First-principles data

an extra Mo atom in amorphous La2O3, charge +1, Fermi level at mid-gap, mean over cells' lowest sites / PBEsol on r2SCAN geometries (remark: not checked against measurements; a learned potential made the glass; charge or spin leaves the guest in some cells; the glass settled further in some cells; this method may prefer other sites) / insertion energy relative to bulk Mo: 2.88 eV / formation energy with μ_Mo set to the energy of an isolated Mo atom: -4.23 eV
H-loss channel forming NH⁻ in DEA to gaseous NH2 / B2GP-PLYP-D3(BJ)//ωB97X-D3(BJ) (remark: not checked against measurements) / thermochemical onset at 0 K: 3.64 eV
a-InGaZnO4, O atom (bonded to 3 Ga; 2.72 Å from the defect) at an O vacancy (charge 0; the missing O was bonded to 1 In, 1 Ga and 1 Zn; nearest metals Zn at 1.6 Å, Ga at 1.9 Å, In at 1.9 Å, Ga at 2.6 Å and Ga at 3.0 Å) / HSE06 on r2SCAN geometries (remark: such values missed their lab check; a learned potential made the glass) / ¹⁷O C_Q: 6.35 MHz
HF adsorbed on bare Ti(0001), coverage 0.84 per nm², reacted: split into F (on Ti) and H (on Ti), 1 F-H bond opened / r2SCAN+rVV10 (remark: this method missed its lab check; the slab's magnetism is unchecked; the slab's magnetism is probably much exaggerated) / energy of reactive adsorption from the gas phase, negative for exothermic adsorption: -4.11 eV
bare Mo(110), Si(NCO)4 adsorbed, 1.12 nm² cell, gas at 10 Pa / transition-state theory on rev-vdW-DF2//r2SCAN+rVV10 (remark: this method missed its lab check on desorption) / log10 of the equilibrium fractional coverage by the intact molecule at 250 °C, ignoring reactions: 0.0
amorphous In-Ga-Zn oxide (In:Ga:Zn = 2:3:1), Ga atom (bonded to 4 O; 3.87 Å from the defect) at an O vacancy holding two H (charge 0; as two H on metals; the missing O was bonded to 2 In, 1 Ga and 1 Zn; nearest metals In at 1.8 Å, Ga at 2.1 Å, Zn at 2.4 Å, In at 2.4 Å and In at 3.4 Å) / HSE06 on r2SCAN geometries (remark: such values missed their lab check; a learned potential made the glass) / gallium-71 quadrupolar coupling C_Q: -16.1 MHz
GaH2(C2H4)⁺ + H + 2e⁻ channel in electron ionization of gaseous GaH3(C2H4) / ωB97M-V//ωB97X-D3(BJ) (remark: not checked against measurements) / thermochemical onset at 0 K: 9.50 eV
gaseous Rh(CO)2(NO), name: dicarbonyl(nitrosyl)rhodium / ωB97X-D3(BJ) / Hirshfeld atomic charge of Rh: 0.14 e / Hirshfeld q_min(CO ligand): -0.04 e / highest sum of the C and O Hirshfeld charges within one carbonyl ligand: -0.03 e / Hirshfeld charge on the nitrosyl ligand: -0.07 e
monoclinic HfO2, point defect Mg_{Hf}, charge -1, spin 1/2, about C1 symmetry, nucleus: O with 3 Hf at 2.03 to 2.16 Å, 2.82 Å from the atom with the most spin / DD-PBE0 on HSE06 geometries (remark: this charge is never the stable one) / ¹⁷O isotropic hyperfine coupling constant: -6.16 MHz / ¹⁷O dipolar hyperfine coupling T (A∥ = a_iso + 2T): -6.88 MHz / ¹⁷O quadrupole coupling constant: -1.05 MHz / integrated spin magnetization in the atom's Voronoi volume: 0.038 electrons
bare Ru(0001), C atom (in C10H9Ru; bonded to H and 2 C, and to 2 Ru of the surface; one of 2 alike) of reacted RuCp2 (split into C10H9Ru (on Ru) and H (on Ru)), coverage 0.99 per nm² / PBEsol ΔSCF on r2SCAN+rVV10 geometries (remark: not checked against measurements; other products may be lower) / C 1s core-level shift relative to C bonded to H, 2 C and Ru in gas-phase RuCp2 (adsorbate-free surface's work function added): -0.33 eV
gas-phase ion-pair formation e⁻ + SiH2(OMe) → SiH(OMe)⁺ + H⁻ + e⁻ / B2GP-PLYP-D3(BJ)//ωB97X-D3(BJ) (remark: not checked against measurements) / thermochemical onset at 0 K: 10.08 eV
AlN [P63mc], threading edge (a-type) dislocation, Burgers vector 1/3⟨11-20⟩, line along [0001], glide plane (1-100), core structure: 5/7 ring, dipole array with cores 18 Å apart / HSE06 on r2SCAN geometries (remark: the same calculation in r2SCAN missed its lab check; depends a little on where the elastic correction puts the line; microscopy shows another core structure; its two lowest structures tie in other cells; the structures' cores lie at unlike spacings) / core energy relative to the lowest-energy core structure in r2SCAN: 0.289 eV/Å
gas-phase ion-pair formation e⁻ + ZrCp2Me2 → ZrCpMe2⁺ + Cp⁻ + e⁻ / B2GP-PLYP-D3(BJ)//ωB97X-D3(BJ) (remark: not checked against measurements) / thermochemical onset at 0 K: 8.60 eV
gas-phase reaction Li(allyl) → Li + allyl / r2SCAN-D4//PBE0-D3(BJ) (remark: not checked against measurements) / BDE_298: 195.6 kJ mol⁻¹
H-terminated Si(110) surface, one H atop each top Si atom, after Cl substitution of 9.6 H nm⁻², reaction H(surface) + HCl(g) → Cl(surface) + H2(g), 1.25 nm² surface cell / HSE06//r2SCAN+rVV10 (remark: r2SCAN+rVV10 missed its lab check on metals) / average ΔE of reaction over the coverage range from zero to the present coverage: -0.37 eV / mean energy of reaction for raising the coverage from 7.2 per nm² to this value: -0.06 eV
*CH3C(CH)NC(CH3)NC(CH2)CH2 → *CH3C(C)NC(CH3)NC(CH2)CH2 + *H over Cu(111) / harmonic transition-state theory on optB88-vdW//rev-vdW-DF2 (remark: the same calculation in rev-vdW-DF2 missed its lab check on barriers) / lg(k_fwd/s⁻¹) at 200 °C: -4.4 / lg(k_fwd/s⁻¹) at 300 °C: -1.4 / lg(k_fwd/s⁻¹) at 400 °C: 0.8 / base-10 logarithm of the per-site reverse rate constant in s⁻¹ at 300 °C and unit coverages: 7.1
tetragonal Pt3Al [No. 127], r2SCAN-relaxed structure / LAK + Boltzmann transport with a constant relaxation time (remark: the same calculation in r2SCAN missed its lab check on Hall coefficients for a constant mean free path; the mean Hall coefficient's sign depends on the scattering that is assumed) / ordinary Hall effect (OHE) coefficient in a weak a-axis magnetic field at 295 K (negative for electrons): 1.23 ×10⁻¹⁰ m³/C / low-field ordinary Hall coefficient R_H at 295 K for B ∥ c: 3.18 ×10⁻¹⁰ m³/C / direction-averaged ordinary low-field Hall coefficient R_H at 295 K (negative for electrons): 1.88 ×10⁻¹⁰ m³/C
Cr on Mo's site beside a vacancy of S in free-standing monolayer 2H-MoS2 / HSE06 hybrid DFT (remark: such values missed their lab check) / (2-/-) double acceptor level above the valence band: 2.59 eV / (2-/-) double acceptor level below the conduction band: -0.37 eV / vacuum-aligned ε(-1/-2): -3.78 eV
tetragonal polymorph of Hf0.5Zr0.5O2 (P42/nmc) with titanium replacing 12.5% of the host cations, in-plane cell vectors of the polar phase's (001) plane scaled by 0% biaxial strain, own orientation of lowest energy, one special quasi-random Hf14Zr14Ti4O64 cell / DFT-LDA (remark: the same calculation in r2SCAN+rVV10 missed its lab check; the tetragonal cell is distorted, and is tetragonal only on average) / direction-averaged clamped-strain static permittivity: 41.2 / out-of-plane static dielectric constant (constant strain, c axis in plane): 52.9 / smallest principal static relative permittivity, strain-clamped: 20.1 / intermediate principal component of the static permittivity tensor (clamped): 47.4 / greatest principal value of the static relative permittivity tensor at zero strain change: 56.0
dissociative electron capture by gaseous AlH(OSiH3) to give Al(OSiH3) + H⁻ / ωB97M-V//ωB97X-D3(BJ) (remark: not checked against measurements) / thermochemical onset at 0 K: 0.51 eV
adsorbate-free Al(111), surface Al atom (bonded to 9 Al, and to Zr of the adsorbate; level with the adsorbate-free surface's top heavy atom; one of 2 alike) beside intact adsorbed ZrCl4, adsorbed at a surface density of 0.91 × 10¹⁴ per cm² / PBEsol ΔSCF on r2SCAN+rVV10 geometries (remark: its lab check passed, but had no case like this) / Al 2p3/2 core-level binding energy relative to E_F (calibrated against one experimental peak): 72.49 eV / binding energy offset of the aluminum 2p3/2 photoemission peak from the substrate's own peak: -0.15 eV
non-crystalline Ga-Zn oxide of metal composition Ga:Zn = 2:1, Zn atom (bonded to 5 O; 3.13 Å from the defect) at an O vacancy (charge +2; the missing O was bonded to 3 Ga; nearest metals Ga at 2.0 Å, Ga at 2.2 Å, Ga at 2.4 Å, Zn at 3.1 Å and Ga at 3.1 Å) / r2SCAN meta-GGA (remark: not checked against measurements; a learned potential made the glass; without the cell's charged background, about 0.2 eV higher per unit of positive charge; with the core hole its sign may differ) / initial-state Zn 1s binding energy relative to the average for zinc in the defect-free film: -0.28 eV / Zn 1s BE shift (initial state only, same atom, defective minus pristine): -0.11 eV
amorphous In-Ga-Zn oxide (In:Ga:Zn = 1:3:2), O atom (bonded to 1 In and 2 Ga; 2.95 Å from the defect) at an O vacancy holding one H (charge -1; as H on metal; the missing O was bonded to 2 In, 1 Ga and 1 Zn; nearest metals Ga at 1.8 Å, In at 1.9 Å, Zn at 2.6 Å, In at 3.0 Å and Ga at 3.6 Å) / r2SCAN meta-GGA (remark: not checked against measurements; a learned potential made the glass; it may ionize in a larger cell; metals trap two of the electrons, and in HSE06 such forms are almost never as stable as charge +1; without the cell's charged background, about 0.2 eV higher per unit of positive charge; with the core hole its sign may differ) / initial-state O 1s binding energy relative to the average for oxygen in the defect-free film: 0.21 eV / O 1s BE shift (initial state only, same atom, defective minus pristine): 0.04 eV
amorphous multicomponent oxide with In, Ga and Zn cations in a mole ratio of 4:1:1, O atom (bonded to 1 In and 2 Ga; 3.27 Å from the defect) at interstitial H (charge -1; as a hydroxyl; nearest metals Zn at 2.5 Å, In at 2.8 Å, In at 2.8 Å, Ga at 3.0 Å and Ga at 3.1 Å) / r2SCAN meta-GGA (remark: such values missed their lab check; a learned potential made the glass; it may ionize in a larger cell; metals trap two of the electrons, and in HSE06 such forms are almost never as stable as charge +1) / ¹⁷O C_Q: 5.66 MHz / η (EFG): 0.39